Within ωB97M-V//ωB97X-D3(BJ), gaseous SeO2Br2 (name: dibromodioxoselenium) is found to have a Br 4p weight in the excess-electron MO of the relaxed anion of 55 %, an O 2p weight in the excess-electron MO of the relaxed anion of 20 %, a Se 4s weight in the excess-electron MO of the relaxed anion of 14 %, a Se 4p weight in the excess-electron MO of the relaxed anion of 8 % and an rms radius of the added electron's orbital at the anion equilibrium geometry of 2.4 Å.
Within ωB97M-V//ωB97X-D3(BJ), gaseous CFBr2 (name: dibromofluoromethyl radical) is found to have a Br 4p weight in the excess-electron MO of the relaxed anion of 39 %, a C 2p weight in the excess-electron MO of the relaxed anion of 31 %, a C 2s weight in the excess-electron MO of the relaxed anion of 21 %, a F 2p weight in the excess-electron MO of the relaxed anion of 7 % and an rms radius of the added electron's orbital at the anion equilibrium geometry of 1.9 Å.
Within ωB97M-V//ωB97X-D3(BJ), gaseous COBr2 (name: carbonyl bromide) is found to have a Br 4p weight in the excess-electron MO of the relaxed anion of 74 %, a C 2s weight in the excess-electron MO of the relaxed anion of 16 %, a C 2p weight in the excess-electron MO of the relaxed anion of 6 % and an rms radius of the added electron's orbital at the anion equilibrium geometry of 2.0 Å.